{"formula": "ZrHfSnS6", "sg": "P3m1", "case": "on the lattice of ZrHfSnSe6", "xc": "rev-vdW-DF2", "modulus of rigidity (Hill average) [GPa]": 15.27, "aggregate Young's modulus Y (VRH) [GPa]": 34.35, "elastic modulus C11 [GPa]": 98.04, "elastic modulus C12 [GPa]": 14.06, "elastic modulus C13 [GPa]": -1.22}